Relaxed structures from a DFT study of F on C's site next to Ti on Si's site in SiC (P63mc)

They can include metastable forms and reference structures, such as a clean host or a free molecule. Learned potentials proposed many of the starting structures, and made any amorphous part.

A periodic cell (C199FSi199Ti, charge +3), relaxed in r2SCAN:
400
Lattice="15.3894 0 0 -7.6947 13.3276 0 0 0 20.1543" pbc="T T T"
Si 6.156 0 -0.001
Si 9.233 0 -0.002
Si 7.695 2.665 -0.002
Si 6.157 5.332 -0.002
Si 9.233 5.331 -0.002
Si 7.694 7.997 -0.001
Si -3.078 10.662 -0.002
Si 0 10.663 -0.002
Si 3.078 10.663 -0.002
Si 6.155 10.662 -0.002
C 0 -0.001 1.888
C 3.078 -0.001 1.887
C 6.156 0 1.89
C 9.233 0 1.889
C 12.311 0 1.89
C -1.54 2.666 1.888
C 1.54 2.665 1.887
C 4.618 2.667 1.888
C 7.695 2.666 1.889
C 10.772 2.666 1.89
C -3.08 5.332 1.888
C 0 5.333 1.887
C 3.08 5.333 1.886
C 6.156 5.332 1.889
C 9.233 5.332 1.889
C -4.618 7.997 1.889
C -1.541 7.999 1.887
C 1.54 7.999 1.887
C 4.617 7.997 1.889
C 7.695 7.997 1.89
C -6.156 10.662 1.889
C -3.079 10.663 1.889
C 0 10.663 1.889
C 3.078 10.663 1.889
C 6.156 10.662 1.889
Si -0.001 1.774 2.498
Si 3.084 1.774 2.501
Si 6.158 1.776 2.514
Si 9.231 1.776 2.514
Si 12.308 1.776 2.506
Si -1.543 4.445 2.498
Si 1.544 4.446 2.496
Si 4.62 4.444 2.512
Si 7.695 4.443 2.515
Si 10.769 4.444 2.513
Si -3.08 7.111 2.511
Si 0 7.117 2.501
Si 3.08 7.111 2.512
Si 6.156 7.109 2.516
Si 9.233 7.109 2.516
Si -4.617 9.774 2.515
Si -1.539 9.777 2.514
Si 1.539 9.777 2.514
Si 4.617 9.774 2.515
Si 7.694 9.773 2.516
Si -6.155 12.437 2.511
Si -3.076 12.438 2.514
Si 0 12.439 2.515
Si 3.075 12.438 2.514
Si 6.155 12.437 2.513
C 0 1.776 4.411
C 3.088 1.772 4.408
C 6.157 1.776 4.414
C 9.232 1.776 4.414
C 12.306 1.775 4.419
C -1.54 4.445 4.411
C 1.542 4.446 4.404
C 4.618 4.443 4.414
C 7.695 4.443 4.415
C 10.772 4.443 4.415
C -3.078 7.11 4.413
C 0 7.123 4.405
C 3.078 7.11 4.414
C 6.156 7.109 4.415
C 9.233 7.108 4.415
C -4.617 9.774 4.414
C -1.54 9.776 4.414
C 1.539 9.776 4.414
C 4.616 9.775 4.415
C 7.694 9.774 4.415
C -6.155 12.439 4.413
C -3.077 12.439 4.415
C -0.001 12.439 4.415
C 3.076 12.439 4.413
C 6.156 12.439 4.415
Si 6.157 -0.001 5.033
Si 9.231 -0.001 5.033
Si 1.558 2.659 4.968
Si 4.627 2.667 5.027
Si 7.695 2.666 5.032
Si 10.761 2.668 5.029
Si 13.84 2.66 4.979
Si 3.088 5.337 5.024
Si 6.159 5.334 5.032
Si 9.23 5.334 5.033
Si 12.301 5.339 5.024
Si 0.002 5.356 4.968
Si -1.545 8.005 5.028
Si 1.545 8.006 5.028
Si 4.62 7.999 5.033
Si 7.694 7.997 5.034
Si 10.768 7.999 5.032
Si -3.079 10.662 5.032
Si -0.001 10.664 5.033
Si 3.078 10.663 5.032
Si 6.156 10.658 5.033
Si 9.233 10.658 5.031
Si -4.614 13.32 5.028
Si 4.612 13.318 5.029
Si 7.696 13.316 5.023
C 3.077 0.003 6.927
C 6.155 -0.001 6.927
C 9.231 -0.001 6.926
C 1.553 2.663 6.919
C 4.617 2.664 6.925
C 7.693 2.664 6.925
C 10.767 2.662 6.923
C -3.08 5.337 6.925
C 3.08 5.332 6.93
C 6.156 5.331 6.927
C 9.233 5.331 6.928
C 0.003 5.352 6.912
C -4.618 7.998 6.926
C -1.539 7.997 6.926
C 1.538 7.999 6.925
C 4.617 7.997 6.927
C 7.694 7.997 6.927
C -6.155 10.661 6.926
C -3.078 10.663 6.926
C -0.001 10.662 6.927
C 3.075 10.662 6.925
C 6.155 10.663 6.928
C -7.69 13.323 6.925
C 4.61 13.325 6.922
C 13.848 2.665 6.977
Si 0.014 3.568 7.141
Si 13.846 0.839 7.545
Si 1.54 0.872 7.535
Si 3.101 3.563 7.538
Si 12.266 3.575 7.545
Si -1.556 6.232 7.54
Si 1.559 6.237 7.541
Si 4.623 0.885 7.551
Si 7.694 0.887 7.556
Si 10.764 0.884 7.556
Si 6.162 3.557 7.551
Si 9.224 3.556 7.557
Si 4.628 6.227 7.556
Si 7.695 6.222 7.557
Si 10.761 6.229 7.556
Si -3.084 8.889 7.552
Si -0.001 8.892 7.553
Si 3.082 8.89 7.552
Si 6.157 8.884 7.557
Si 9.231 8.884 7.555
Si -4.618 11.545 7.55
Si 4.612 11.542 7.557
Si 7.696 11.536 7.556
Si -1.539 11.55 7.556
Si 1.537 11.55 7.556
C 13.838 0.794 9.429
C 1.52 0.896 9.444
C 3.094 3.563 9.446
C 6.162 3.56 9.45
C 12.224 3.588 9.433
C -1.541 6.211 9.447
C 1.553 6.231 9.446
C 4.618 0.887 9.454
C 7.691 0.887 9.454
C 10.763 0.884 9.453
C 9.217 3.554 9.454
F 0.081 3.799 9.521
C 4.617 6.22 9.453
C 7.694 6.221 9.453
C 10.766 6.23 9.453
C -3.084 8.887 9.451
C -0.002 8.886 9.453
C 3.083 8.887 9.45
C 6.156 8.883 9.453
C 9.231 8.884 9.453
C -4.621 11.545 9.45
C -1.541 11.549 9.454
C 1.535 11.548 9.454
C 4.608 11.536 9.454
C 7.7 11.539 9.454
Ti -1.517 2.679 9.997
Si 4.673 2.653 10.089
Si 7.693 2.66 10.084
Si 10.729 2.65 10.091
Si 3.099 5.348 10.097
Si 6.162 5.337 10.083
Si 9.225 5.332 10.082
Si 12.282 5.349 10.099
Si -1.55 8.033 10.087
Si 1.551 8.039 10.086
Si 4.622 8.001 10.082
Si 7.693 7.996 10.081
Si 10.764 8.003 10.085
Si 9.233 10.65 10.085
Si -3.074 10.663 10.083
Si -0.002 10.669 10.082
Si 3.071 10.661 10.083
Si 6.151 10.654 10.082
Si -4.581 13.292 10.091
Si -1.53 13.32 10.083
Si 1.528 13.321 10.082
Si 4.582 13.299 10.09
Si 7.686 13.29 10.101
Si 1.868 2.493 10.212
Si 0.015 5.603 10.169
C -1.54 2.665 11.994
C 1.537 2.667 11.977
C 4.622 2.664 11.97
C 7.693 2.665 11.969
C 10.766 2.665 11.969
C 0.001 5.33 11.97
C 3.082 5.333 11.968
C 6.157 5.331 11.967
C 9.232 5.331 11.967
C 12.306 5.336 11.971
C -4.619 7.998 11.968
C -1.542 7.998 11.968
C 1.539 7.999 11.969
C 4.617 7.997 11.967
C 7.694 7.996 11.967
C -6.155 10.659 11.969
C -3.079 10.66 11.967
C -0.001 10.662 11.968
C 3.076 10.66 11.969
C 6.155 10.66 11.967
C -4.616 13.324 11.97
C -1.539 13.326 11.969
C 1.536 13.326 11.968
C 4.612 13.322 11.969
C 7.696 13.319 11.971
Si -0.009 1.751 12.613
Si 3.117 1.753 12.637
Si 6.167 1.771 12.61
Si 9.226 1.772 12.608
Si 12.29 1.765 12.606
Si 4.629 4.446 12.609
Si 7.695 4.442 12.605
Si 10.761 4.442 12.607
Si -1.56 4.451 12.611
Si 1.559 4.46 12.613
Si -3.087 7.117 12.61
Si -0.001 7.141 12.626
Si 3.084 7.118 12.608
Si 6.158 7.11 12.604
Si 9.23 7.109 12.604
Si -4.618 9.772 12.607
Si -1.54 9.781 12.607
Si 1.539 9.782 12.608
Si 4.616 9.774 12.604
Si 7.693 9.77 12.604
Si -6.154 12.425 12.612
Si -3.068 12.43 12.609
Si 0 12.438 12.606
Si 3.07 12.434 12.608
Si 6.147 12.428 12.608
C 0.003 1.775 14.493
C 3.079 1.776 14.505
C 6.156 1.776 14.497
C 9.232 1.776 14.496
C 12.308 1.775 14.494
C -1.539 4.446 14.493
C 1.538 4.442 14.49
C 4.617 4.442 14.495
C 7.694 4.442 14.494
C 10.772 4.442 14.494
C -3.079 7.109 14.496
C 0 7.109 14.5
C 3.078 7.108 14.495
C 6.155 7.108 14.494
C 9.233 7.108 14.494
C -4.617 9.773 14.496
C -1.54 9.774 14.496
C 1.538 9.774 14.496
C 4.616 9.773 14.494
C 7.694 9.773 14.494
C -6.155 12.437 14.496
C -3.078 12.438 14.496
C -0.001 12.438 14.496
C 3.076 12.438 14.496
C 6.155 12.438 14.495
Si 9.232 -0.001 15.124
Si 1.538 2.666 15.126
Si 4.625 2.668 15.128
Si 7.696 2.666 15.124
Si 10.768 2.666 15.123
Si 13.847 2.664 15.119
Si -0.001 5.333 15.125
Si 3.082 5.334 15.124
Si 6.159 5.333 15.122
Si 9.231 5.332 15.122
Si 12.306 5.334 15.123
Si -1.544 8 15.126
Si 1.543 8.001 15.126
Si 4.62 7.998 15.122
Si 7.694 7.996 15.122
Si 10.769 7.997 15.123
Si -3.079 10.66 15.124
Si -0.001 10.663 15.124
Si 3.078 10.662 15.123
Si 6.155 10.659 15.122
Si 9.232 10.657 15.123
Si -4.616 13.319 15.128
Si -1.537 13.326 15.125
Si 4.614 13.324 15.123
Si 7.694 13.321 15.124
C -0.001 0 17.006
C 3.078 0 17.009
C 6.156 0 17.008
C 9.233 0 17.008
C 12.311 0 17.006
C -1.539 2.666 17.003
C 1.538 2.666 17.005
C 4.617 2.666 17.008
C 7.695 2.665 17.008
C 10.772 2.665 17.006
C -3.078 5.331 17.006
C 0 5.331 17.005
C 3.077 5.331 17.005
C 6.156 5.331 17.006
C 9.233 5.331 17.007
C -4.618 7.997 17.007
C -1.539 7.997 17.008
C 1.539 7.997 17.007
C 4.617 7.997 17.006
C 7.694 7.996 17.007
C -6.156 10.662 17.007
C -3.078 10.662 17.008
C -0.001 10.662 17.008
C 3.077 10.662 17.007
C 6.155 10.662 17.007
Si 1.538 0.887 17.637
Si 4.618 0.888 17.639
Si 7.695 0.888 17.639
Si 10.771 0.888 17.638
Si 13.849 0.887 17.636
Si -0.002 3.554 17.636
Si 3.079 3.555 17.637
Si 6.158 3.555 17.639
Si 9.233 3.555 17.638
Si 12.31 3.554 17.636
Si -1.541 6.221 17.637
Si 1.54 6.221 17.637
Si 4.618 6.221 17.637
Si 7.695 6.22 17.638
Si 10.77 6.22 17.638
Si -3.08 8.886 17.638
Si 0 8.887 17.638
Si 3.079 8.886 17.638
Si 6.156 8.885 17.638
Si 9.232 8.884 17.638
Si -4.617 11.548 17.639
Si 4.616 11.55 17.638
Si 7.694 11.548 17.638
Si -1.539 11.55 17.639
Si 1.539 11.551 17.639
C 1.539 0.888 19.53
C 4.617 0.889 19.532
C 7.694 0.889 19.533
C 10.772 0.889 19.532
C 13.85 0.889 19.53
C -0.001 3.554 19.53
C 3.078 3.554 19.531
C 6.156 3.555 19.532
C 9.234 3.554 19.532
C 12.311 3.554 19.53
C -1.54 6.22 19.53
C 1.539 6.22 19.53
C 4.617 6.22 19.531
C 7.695 6.22 19.532
C 10.772 6.22 19.531
C -3.079 8.886 19.532
C 0 8.886 19.532
C 3.078 8.886 19.532
C 6.156 8.885 19.532
C 9.233 8.885 19.532
C -4.617 11.55 19.532
C -1.539 11.551 19.533
C 1.539 11.551 19.532
C 4.617 11.551 19.532
C 7.694 11.55 19.531
Si 3.079 -0.001 20.15
Si 1.54 2.665 20.146
Si 4.619 2.666 20.15
Si 13.849 2.665 20.146
Si -3.08 5.332 20.148
Si -0.001 5.333 20.146
Si 3.08 5.333 20.148
Si -1.54 7.999 20.149
Si 1.54 7.999 20.149
Si -7.695 13.326 20.149
Si 12.31 0 20.151
Si 10.771 2.665 20.151
Si -4.618 7.997 20.152
Si 4.617 7.998 20.152
Si -6.156 10.661 20.152

A periodic cell (C199FSi199Ti, charge +1), relaxed in r2SCAN:
400
Lattice="15.3894 0 0 -7.6947 13.3276 0 0 0 20.1543" pbc="T T T"
Si 3.077 -0.001 0
Si 6.156 0 0
Si 1.538 2.665 -0.001
Si 4.617 2.666 0.001
Si -0.001 5.331 -0.001
Si 3.078 5.332 0.001
Si 6.156 5.332 0.001
Si -1.54 7.997 0
Si 1.539 7.997 0.001
Si 4.617 7.997 0.001
Si 7.694 7.997 -0.001
Si 10.771 7.996 0
Si -3.078 10.662 0.002
Si 0 10.662 0
Si 9.232 10.661 0
C 1.534 2.664 1.888
C 4.612 2.665 1.89
C 7.688 2.665 1.886
C 10.762 2.665 1.877
C 13.842 2.661 1.882
C -0.004 5.328 1.888
C 3.074 5.329 1.891
C 6.152 5.33 1.891
C 9.229 5.33 1.886
C 12.306 5.33 1.885
C -1.542 7.995 1.888
C 1.536 7.993 1.89
C 4.613 7.994 1.891
C 7.691 7.995 1.889
C 10.769 7.995 1.888
C -3.081 10.661 1.892
C -0.004 10.66 1.89
C 3.074 10.657 1.886
C 6.152 10.659 1.886
C 9.23 10.66 1.888
C -4.62 13.326 1.888
C -1.543 13.326 1.89
C 1.533 13.325 1.883
C 4.611 13.32 1.877
C 7.691 13.324 1.885
Si -0.007 1.773 2.509
Si 3.073 1.774 2.516
Si 6.15 1.775 2.517
Si 9.225 1.773 2.509
Si 12.296 1.768 2.495
Si -1.546 4.439 2.509
Si 1.535 4.44 2.515
Si 4.612 4.441 2.52
Si 7.69 4.441 2.517
Si 10.767 4.44 2.511
Si -3.082 7.107 2.514
Si -0.005 7.106 2.516
Si 3.074 7.106 2.52
Si 6.153 7.107 2.519
Si 9.23 7.106 2.517
Si -4.621 9.772 2.518
Si -1.543 9.771 2.519
Si 1.534 9.77 2.517
Si 4.613 9.771 2.517
Si 7.691 9.772 2.517
Si -6.159 12.436 2.514
Si -3.083 12.438 2.519
Si -0.005 12.436 2.516
Si 3.07 12.434 2.509
Si 6.15 12.436 2.511
C -0.014 1.772 4.406
C 3.069 1.773 4.413
C 6.144 1.774 4.415
C 9.216 1.77 4.404
C 12.28 1.759 4.379
C -1.551 4.433 4.406
C 1.532 4.439 4.413
C 4.609 4.44 4.419
C 7.688 4.44 4.414
C 10.764 4.438 4.409
C -3.084 7.107 4.41
C -0.008 7.102 4.413
C 3.072 7.103 4.419
C 6.151 7.106 4.416
C 9.229 7.105 4.414
C -4.622 9.771 4.414
C -1.546 9.768 4.418
C 1.53 9.766 4.415
C 4.611 9.769 4.414
C 7.69 9.771 4.414
C -6.16 12.435 4.41
C -3.086 12.436 4.418
C -0.011 12.433 4.413
C 3.063 12.428 4.404
C 6.148 12.435 4.409
Si 13.812 2.643 4.989
Si 1.525 2.663 5.026
Si 4.606 2.662 5.035
Si 7.683 2.662 5.032
Si 10.753 2.656 5.014
Si -0.01 5.321 5.026
Si 3.07 5.327 5.037
Si 6.15 5.329 5.036
Si 9.227 5.328 5.034
Si 12.304 5.331 5.022
Si -1.545 7.991 5.035
Si 1.53 7.99 5.035
Si 4.612 7.993 5.036
Si 7.69 7.994 5.036
Si 10.767 7.995 5.034
Si -3.084 10.659 5.037
Si -0.007 10.657 5.035
Si 3.068 10.654 5.032
Si 6.15 10.658 5.034
Si 9.229 10.659 5.034
Si -4.625 13.326 5.035
Si -1.547 13.324 5.035
Si 1.527 13.321 5.029
Si 4.598 13.316 5.014
Si 7.69 13.321 5.022
C 3.067 0.001 6.934
C 13.76 2.614 6.858
C 1.519 2.661 6.919
C 4.601 2.663 6.93
C 7.678 2.661 6.923
C 10.737 2.653 6.903
C -0.014 5.317 6.919
C 3.067 5.325 6.94
C 6.149 5.329 6.929
C 9.228 5.329 6.926
C 12.305 5.336 6.915
C -1.544 7.987 6.934
C 1.529 7.985 6.93
C 4.612 7.992 6.929
C 7.691 7.995 6.927
C 10.768 7.996 6.926
C -3.084 10.659 6.93
C -0.008 10.656 6.928
C 3.065 10.65 6.923
C 6.151 10.659 6.926
C 9.23 10.659 6.926
C -1.548 13.324 6.928
C 1.525 13.32 6.921
C 4.588 13.304 6.903
C 7.695 13.321 6.915
Si 13.824 0.837 7.508
Si 1.528 0.899 7.545
Si 10.757 0.88 7.543
Si -0.1 3.496 7.474
Si 3.059 3.546 7.548
Si 12.254 3.557 7.508
Si -1.536 6.205 7.545
Si 1.522 6.208 7.548
Si 4.61 0.886 7.555
Si 7.686 0.885 7.554
Si 6.146 3.553 7.553
Si 9.213 3.55 7.55
Si 4.614 6.218 7.558
Si 7.691 6.219 7.556
Si 10.766 6.221 7.554
Si -3.083 8.881 7.555
Si -0.006 8.881 7.555
Si 3.072 8.878 7.553
Si 6.153 8.883 7.556
Si 9.231 8.884 7.556
Si -4.623 11.549 7.555
Si -1.544 11.548 7.557
Si 1.531 11.545 7.554
Si 4.603 11.536 7.55
Si 7.693 11.544 7.554
C 13.847 0.778 9.389
C 10.767 0.885 9.44
C 9.219 3.553 9.447
C 12.214 3.607 9.389
C 4.608 11.539 9.447
C 1.518 0.927 9.465
C 4.618 0.89 9.457
C 7.692 0.888 9.452
C 3.104 3.566 9.461
C 6.163 3.559 9.452
C -1.516 6.183 9.465
C 1.562 6.237 9.461
C 4.625 6.225 9.457
C 7.698 6.223 9.452
C 10.773 6.234 9.452
C -3.076 8.881 9.455
C 0.002 8.886 9.457
C 3.086 8.889 9.452
C 6.16 8.887 9.452
C 9.236 8.887 9.453
C 1.537 11.549 9.452
C 7.707 11.544 9.452
C -4.619 11.555 9.455
C -1.539 11.551 9.455
Ti -1.43 2.729 9.722
Si 9.231 -0.001 10.073
Si 4.661 2.661 10.089
Si 7.697 2.664 10.078
Si 10.756 2.66 10.066
F 0.393 3.781 10.101
Si 3.108 5.349 10.099
Si 6.167 5.336 10.081
Si 9.235 5.331 10.075
Si 12.292 5.333 10.089
Si -4.62 8.002 10.082
Si -1.538 8.019 10.094
Si 1.557 8.037 10.089
Si 4.626 8.004 10.081
Si 7.698 7.999 10.078
Si -6.154 10.657 10.082
Si -3.073 10.665 10.082
Si 0.001 10.669 10.081
Si 3.077 10.666 10.078
Si 6.156 10.663 10.075
Si -4.597 13.318 10.094
Si -1.533 13.325 10.081
Si 4.603 13.316 10.066
Si 7.686 13.31 10.089
Si 1.789 2.578 10.225
Si 0.048 5.592 10.225
C -1.487 2.696 11.921
C 0.01 0.003 11.968
C 3.09 0 11.978
C 6.164 0.003 11.969
C 9.243 0.006 11.961
C 12.326 0.01 11.95
C 1.6 2.656 12.037
C 4.637 2.666 11.978
C 7.708 2.668 11.966
C 10.789 2.674 11.95
C -3.07 5.339 11.968
C 3.094 5.341 11.978
C 6.166 5.335 11.968
C 9.241 5.335 11.963
C 0.022 5.389 12.037
C -4.611 8.002 11.969
C -1.533 8.008 11.978
C 1.549 8.015 11.978
C 4.625 8.004 11.968
C 7.701 8.001 11.966
C -6.149 10.665 11.969
C -3.073 10.665 11.969
C 0.006 10.669 11.969
C 3.087 10.673 11.966
C 6.163 10.667 11.963
Si 0.002 1.784 12.593
Si 6.178 1.778 12.607
Si 9.252 1.782 12.593
Si 12.356 1.803 12.551
Si -1.532 4.441 12.593
Si 4.637 4.446 12.611
Si 7.706 4.445 12.599
Si 10.779 4.446 12.595
Si 1.573 4.462 12.641
Si -3.076 7.115 12.606
Si 3.091 7.124 12.611
Si 6.165 7.114 12.601
Si 9.239 7.111 12.599
Si -4.612 9.777 12.604
Si -1.535 9.787 12.607
Si 1.551 9.793 12.607
Si 4.625 9.783 12.599
Si 7.7 9.777 12.599
Si -6.149 12.438 12.606
Si -3.064 12.437 12.607
Si 0.011 12.446 12.6
Si 6.162 12.444 12.595
Si 3.091 12.453 12.593
Si 3.128 1.759 12.655
Si 0.009 7.161 12.655
C 0.014 1.781 14.492
C 3.099 1.774 14.525
C 6.168 1.78 14.498
C 9.245 1.782 14.487
C 12.327 1.787 14.468
C 1.55 4.45 14.514
C 4.625 4.445 14.501
C 7.702 4.446 14.492
C 10.781 4.448 14.488
C -1.529 4.453 14.491
C -3.071 7.115 14.497
C 0.008 7.128 14.525
C 3.084 7.115 14.501
C 6.162 7.112 14.494
C 9.239 7.112 14.492
C -4.611 9.777 14.496
C -1.533 9.781 14.498
C 1.547 9.783 14.498
C 4.623 9.779 14.492
C 7.7 9.777 14.492
C -6.147 12.443 14.497
C -3.069 12.441 14.498
C 0.008 12.444 14.493
C 3.088 12.447 14.487
C 6.164 12.444 14.488
Si 0.007 0.004 15.116
Si 6.165 0.003 15.122
Si 9.243 0.006 15.114
Si 12.321 0.012 15.105
Si -1.53 2.671 15.109
Si 1.548 2.665 15.129
Si 4.635 2.669 15.134
Si 7.708 2.669 15.117
Si 10.787 2.668 15.105
Si -3.071 5.336 15.116
Si 0.004 5.34 15.129
Si 3.091 5.339 15.131
Si 6.166 5.336 15.121
Si 9.241 5.334 15.116
Si -4.613 8 15.12
Si -1.539 8.008 15.133
Si 1.551 8.011 15.134
Si 4.626 8.004 15.121
Si 7.701 8.001 15.118
Si -6.151 10.664 15.12
Si -3.073 10.665 15.123
Si 0.007 10.669 15.122
Si 3.087 10.672 15.117
Si 6.162 10.668 15.116
Si -4.607 13.322 15.133
C 0.005 0.002 17.004
C 3.083 -0.001 17.014
C 6.16 0.002 17.008
C 9.238 0.003 17.002
C 12.317 0.005 16.996
C -1.534 2.669 16.999
C 1.544 2.668 17.011
C 4.625 2.669 17.015
C 7.7 2.668 17.004
C 10.779 2.668 16.996
C -3.074 5.334 17.004
C 0.004 5.335 17.011
C 3.084 5.335 17.013
C 6.161 5.334 17.007
C 9.238 5.334 17.003
C -4.614 7.999 17.007
C -1.538 8.002 17.014
C 1.545 8.002 17.015
C 4.622 8 17.007
C 7.698 7.999 17.005
C -6.152 10.664 17.007
C -3.075 10.664 17.009
C 0.003 10.665 17.008
C 3.082 10.666 17.004
C 6.16 10.665 17.003
Si 1.542 0.889 17.639
Si 4.622 0.89 17.642
Si 7.699 0.891 17.635
Si 10.777 0.892 17.629
Si 13.854 0.892 17.631
Si 0.002 3.556 17.637
Si 3.083 3.556 17.642
Si 6.163 3.557 17.64
Si 9.239 3.556 17.631
Si 12.316 3.556 17.631
Si -1.537 6.222 17.639
Si 1.543 6.223 17.642
Si 4.623 6.224 17.641
Si 7.699 6.222 17.636
Si 10.775 6.222 17.635
Si -3.077 8.888 17.642
Si 0.003 8.889 17.642
Si 3.084 8.89 17.64
Si 6.16 8.888 17.636
Si 9.236 8.887 17.637
Si -4.614 11.55 17.642
Si -1.536 11.553 17.639
Si 1.543 11.554 17.635
Si 4.621 11.555 17.631
Si 7.698 11.553 17.635
C 1.539 0.888 19.532
C 4.617 0.889 19.534
C 7.694 0.889 19.53
C 10.772 0.889 19.524
C 13.85 0.888 19.525
C -0.001 3.554 19.53
C 3.078 3.555 19.534
C 6.156 3.556 19.533
C 9.232 3.555 19.525
C 12.311 3.554 19.525
C -1.539 6.22 19.532
C 1.539 6.22 19.534
C 4.618 6.22 19.534
C 7.695 6.22 19.531
C 10.772 6.22 19.53
C -3.079 8.886 19.534
C 0 8.886 19.534
C 3.079 8.885 19.533
C 6.156 8.885 19.531
C 9.233 8.885 19.531
C -4.617 11.55 19.535
C 4.617 11.55 19.525
C -1.539 11.551 19.533
C 1.539 11.55 19.53
C 7.695 11.55 19.53
Si 9.233 0 20.149
Si 10.77 2.666 20.144
Si 13.848 2.665 20.147
Si 4.615 13.325 20.144
Si 15.388 -0.001 20.15
Si 7.694 2.666 20.151
Si 9.233 5.331 20.151
Si 12.31 5.331 20.15
Si 3.078 10.662 20.151
Si 6.155 10.662 20.151
